First-principles data

According to DFT-PBEsol, a (001)-oriented slab of Sr₂SbBr (approximately 10 Å thick, {100} in cubic notation, with arsenic replacing the outermost antimony) has an E_vac − E_CBM of 2.52 eV.

At the DFT (LDA) level, the (110) tetragonal HgRb₂O₂ surface (I4/mmm) (thickness t = 11.6 Å) shows an E_vac − E_CBM of 2.19 eV.

According to DFT-PBEsol, the (100) tetragonal Tl₂MgSiTe₄ surface (I4̄2m) (thickness t = 16.7 Å) has an E_vac − E_CBM of 4.55 eV.

At the DFT-HSE06 level, the (110) rutile titanium dioxide surface (P4₂/mnm) (thickness t = 13.0 Å) shows an E_vac − E_CBM of 4.78 eV. In experiments on TiO2 (rutile, P42/mnm), the electron affinity is 4 eV.

According to DFT-PBEsol, a neutral bismuth-site vacancy in a sheet of Bi₂ZnF₁₂ (simulation box of 30 atoms) (remark: doubtful) has an E_vac − E_CBM of 9.58 eV.

According to DFT (LDA), the (110) surface of TiRhAs (F-43m) (8.2 Å film) has an E_vac − E_CBM of 4.32 eV.

According to HSE12, the (010) alpha-HGaO₂ surface (thickness t = 4.5 Å) has an E_vac − E_CBM of 4.88 eV.

According to DFT-HSE06, an ultrathin sheet of trigonal CoMg₂Br₆ (P3̄1m) (2 layers thick) has an E_vac − E_CBM of 4.05 eV.

At the DFT-PBEsol level, the (010) surface of K2BaCd2Te4 (C2/m) (9.2 Å film) shows an E_vac − E_CBM of 3.04 eV.

According to DFT-HSE06, the (100) tetragonal WZn₂MgN₄ surface (I4̄2m) (thickness t = 4.7 Å) has an E_vac − E_CBM of 4.92 eV.

According to r2SCAN+rVV10, the (101̄1) trigonal Mg₂SrP₂O₈ surface (P3̄) (thickness t = 3.9 Å) has an E_vac − E_CBM of 2.14 eV.

At the rev-vdW-DF2 level, a sheet of PdGeS3 (Cmc21) (3 layers) shows an E_vac − E_CBM of 5.01 eV.

At the DFT-r2SCAN level, the (010) triclinic VCsSSe₂ surface (P1̄) (thickness t = 13.1 Å) shows an E_vac − E_CBM of 2.85 eV.

At the DFT-PBEsol level, the (112̄0) trigonal RbGeO₆I surface (P312) (thickness t = 5.1 Å) shows an E_vac − E_CBM of 4.76 eV.

According to DFT-r2SCAN, the (112̄0) rhombohedral IrCuS₂ surface (R3̄m) (thickness t = 7.1 Å) has an E_vac − E_CBM of 4.84 eV.

At the DFT-PBEsol level, the (010) monoclinic AlInTe₃ surface (Cc) (thickness t = 6.4 Å) shows an E_vac − E_CBM of 4.20 eV.